cubic diamond (C), C self-interstitial complexed with a C self-interstitial, charge -1, spin 1/2, about C1 symmetry, nucleus: C with 4 C at 1.50 to 1.55 Å, 2.54 Å from the atom with the most spin; HSE06 hybrid DFT; smallest-magnitude principal value of the ¹³C hyperfine tensor: 25.6 MHz; ¹³C hyperfine tensor eigenvalue with the second-largest absolute value: 27.8 MHz; largest-magnitude principal component of the carbon-13 HFC tensor: 34.5 MHz; core-polarization contribution to the ¹³C isotropic hyperfine coupling constant: -2.28 MHz
wurtzite GaN (P63mc), Sb on Ga's site, net spin 0 μB at charge +2 and 1 μB at charge +1; HSE06 hybrid DFT (remark: such barriers missed their lab check, and real ones can be far lower); classical barrier to hole trapping by the defect in charge state +1, from configuration-coordinate curves: 0.90 eV
gas-phase reaction Si(OMe)3(StBu) → Si(OMe)3(SH) + Me2C=CH2; transition-state theory on CCSD(T)//PBE0-D3(BJ) (remark: not checked against measurements); log10[k∞(200 °C)/s⁻¹]: -10.6; log10[k∞(300 °C)/s⁻¹]: -6.3; log10[k∞(400 °C)/s⁻¹]: -3.2
TiN(100) surface carrying 16.8 adsorbed oxygen atoms per nm², with no adsorbates beforehand, 0.71 nm² surface cell; r2SCAN+rVV10 (remark: a rebuilt layer, which a real surface needn't reach; the slab may be too thin); mean Bader charge of added O bonded to 2 Ti: -1.13 e; r(O-Ti), average bond length for added O atoms bonded to 2 Ti: 1.844 Å
SiH$_2$OC(CH$_3$)(CHC(CH$_3$)(O))* → acac* + SiH$_2$* on the Si-terminated PtSi(011) surface (b < a < c), acac: acetylacetonate; RPBE//rev-vdW-DF2 (remark: not checked against measurements); reaction energy at infinite separation of the adsorbed species: 0.14 eV
trivalent Si center back-bonded to two Si atoms and one O atom near the Si(001)/HfO$_2$ interface, 0.6 Å into the Si from interface 2, the lower (001) face of Si against HfO2, total charge 0, reaction: Si• + NH3 → Si-NH2 + H; r2SCAN meta-GGA (remark: one path at one site in one model; the bonds that change differ from those named; the released atom ends up bonded, not free; only H's modes are counted; not checked against measurements); ZPE correction to the forward barrier (H): -0.237 eV; ZPE correction to E$_a$,fwd with D in place of H: -0.167 eV; zero-point contribution to the barrier of the back reaction with hydrogen: -0.062 eV; ZPE correction to the reverse activation energy (D): -0.044 eV; ΔZPE of reaction for H: -0.175 eV; ZPE(final state) − ZPE(initial state), D isotope: -0.123 eV
amorphous oxide with a metal composition of In:Ga:Zn = 2:2:1, O atom (bonded to 1 In, 1 Ga and 1 Zn at 1.87 to 2.15 Å), melt-quench model no. 8, without defects; LAK on r2SCAN geometries (remark: such values missed their lab check; a learned potential made the glass); nuclear quadrupole coupling constant C_Q of ¹⁷O: 4.63 MHz
bond-breaking step that turns adsorbed CNC(CH₃)NC into adsorbed CNC(CH₂)NC plus hydrogen adatom on Co/Si-terminated CoSi(100); r2SCAN+rVV10//rev-vdW-DF2 (remark: not checked against measurements; the slab's lower magnetic state isn't used); reaction energy at infinite separation of the adsorbed species: 0.24 eV
reaction Al(CH3CH(CH2)CH3)2(EtCp)* → Al(CH3CH(CH2)CH3)2* + (EtCp)* on Al/Ir-terminated IrAl(110); harmonic transition-state theory on rev-vdW-DF2 (remark: this method missed its lab check on barriers; no saddle was found on the path); 200 °C forward rate constant, log10(k/s⁻¹): 8.6; 300 °C forward rate constant, log10(k/s⁻¹): 9.8; 400 °C forward rate constant, log10(k/s⁻¹): 10.5; log10 of the reverse rate constant in s⁻¹ at 300 °C, per site at unit coverages: 6.4; common logarithm of the reaction probability per molecule striking the surface from the gas at 300 °C: 0.0
solid Sn(C5H4NSe)2(Me)2 (C5H4NSe has SMILES [Se-]c1ccccn1), molecular crystal, space group Pna21, 8 formula units per primitive cell; rev-vdW-DF2 (remark: this method missed its lab check on differences between like compounds; this functional's sublimation energies depend on the pseudopotentials); energy of sublimation in the static-lattice approximation: 129.6 kJ mol⁻¹; ΔH$_{subl}$ at 298 K (est., static energy less 2RT): 124.6 kJ mol⁻¹; energy cost of breaking up the lattice into free molecules without geometry relaxation: 134.2 kJ mol⁻¹; monomer relaxation energy E(optimized) − E(crystal geometry): -4.6 kJ mol⁻¹
Si–N bond cleavage by aqueous H$_2$F$_3$⁻ in the silicon nitride cluster model SiF$_3$-N(SiH$_3$)$_2$, extra explicit waters: 3, etchant: 1 M, mechanism: associative; ωB97M-V/SMD//B3LYP-D4 (remark: this method missed its lab check; ωB97M-V's Si-N barriers are far below those from measured etch rates); ΔE‡_elec(gas) contribution to ΔG‡ (25 °C): -62.2 kJ mol⁻¹; continuum solvation contribution to the Gibbs energy of activation at 25 °C: 19.6 kJ mol⁻¹; ZPE contribution to ΔG‡ at 25 °C: 11.6 kJ mol⁻¹; ΔH‡_thermal (25 °C, excl. ZPE): 1.4 kJ mol⁻¹; −TΔ‡S (25 °C): 55.8 kJ mol⁻¹
amorphous oxide with a metal composition of In:Ga:Zn = 2:1:3, O atom (bonded to 2 In, 1 Ga and 1 Zn; 2.94 Å from the defect) at an O vacancy holding one H (charge -1; as H on metal; the missing O was bonded to 1 In, 1 Ga and 2 Zn; nearest metals In at 1.9 Å, Ga at 1.9 Å, Zn at 2.4 Å, Zn at 2.4 Å and Zn at 3.4 Å); r2SCAN meta-GGA (remark: such values missed their lab check; a learned potential made the glass; it may ionize in a larger cell; metals trap two of the electrons, and in HSE06 such forms are almost never as stable as charge +1); nuclear quadrupole coupling constant C_Q of ¹⁷O: 2.57 MHz; quadrupolar asymmetry parameter η$_Q$: 0.31
Si, substitutional Zn impurity complexed with a substitutional C impurity, charge -1, Cs but nearly C3v symmetry, local vibrational mode: the 2nd highest of 3; RPBE at r2SCAN's lattice; harmonic frequency calculated in the 64-atom host supercell with one k-point: 648 cm^-1
amorphous In-Ga-Zn oxide (In:Ga:Zn = 10:1:1), O atom (bonded to 3 In; 3.30 Å from the defect) at an O vacancy holding two H (charge 0; as two H on metals; the missing O was bonded to 3 In and 1 Zn; nearest metals In at 2.1 Å, In at 2.2 Å, Zn at 2.3 Å, In at 3.1 Å and In at 3.2 Å); LAK on r2SCAN geometries (remark: such values missed their lab check; a learned potential made the glass); nuclear quadrupole coupling constant C_Q of ¹⁷O: -2.82 MHz
the aqueous equilibrium [SbCl(OH)5]⁻ + Cl⁻ + H⁺ ⇌ [SbCl2(OH)4]⁻ + H2O; DLPNO-CCSD(T)/CBS//B3LYP-D4 plus ωB97M-V/SMD solvation with no outer waters and a literature proton hydration energy (remark: not checked against measurements, and ωB97M-V/SMD's mean absolute error on binding constants is 8.1 log units); log K at 25 °C: 7.7
gaseous YMe, name: methylyttrium; r2SCAN-D4//ωB97X-D3(BJ) (remark: not checked against measurements); vertical ionization potential: 5.78 eV; adiabatic IP: 5.80 eV